DFT results

Crystal & Symmetry & System & Functional & Remark & Result \\
\hline
Bi2PbS4 & #166 & neutral interstitial bismuth (Bi_i), 28-atom simulation cell, with respect to the elemental phases & BEEF-vdW & doubtful: it includes the strain energy of another functional's geometry & formation energy E_f 3.08 eV \\
InBaGe & #156 & - & DFT (PBEsol) & - & ΔEf -0.51 eV per atom \\
Sc2PBi & #166 & neutral oxygen interstitial (O_i), 28-atom host supercell & DFT (r2SCAN) & - & largest host-atom relaxation distance 0.473 angstrom \\
SrZn2F6 & C2/m & neutral Zn vacancy, 36-atom cell & hybrid DFT (HSE06) & doubtful & net spin magnetic moment per cell 2 μ_B \\
Pd4Mo4W7V & #107 & - & PET-MAD-S 1.6 (machine-learned potential) & - & volume per atom 15.5 Å3/atom \\
Cu2PdHf2 & #127 & (101) face, t_film = 12.3 Å & r²SCAN+SOC & - & density of states within about 0.2 eV of the Fermi energy 0.768 states/eV per atom \\
Cu2SrGeS4 & #154 & neutral interstitial sulfur (S_i), 24-atom simulation cell, with respect to the elemental phases & BEEF-vdW & doubtful: it includes the strain energy of another functional's geometry & formation energy E_f 1.16 eV \\
Ir6CrTi & #187 & - & optB88-vdW & - & density of states within about 0.4 eV of the Fermi energy 0.638 states/eV per atom \\
AgPt & - & slab cut parallel to the (10-11) plane, ~9 Å slab cut parallel to {20-21} of the hexagonal parent structure, with Zn occupying the outermost Ag sites & DFT (r2SCAN) & - & workfunction 4.86 eV \\
LaAu6 & C2/c & - & DFT (LDA) & - & density of states within about 0.4 eV of the Fermi energy 0.375 states/eV per atom \\
Zn5Sr & #191 & copper on the zinc site (Cu_Zn) (6-fold site), 1 of 30 replaced & DFT (r2SCAN) & - & a-axis lattice constant 5.485 angstrom; lattice constant c 4.175 angstrom; average distance from the dopant site to its 6 nearest neighbors 2.580 angstrom; volumetric strain based on volume per atom -0.380 % \\
lanthanum sesquioxide & #167 & (0001) face, t_film = 7.7 Å & MACE-MPA-0 (machine-learned potential) & - & surface energy per unit area 1.00 J/m² \\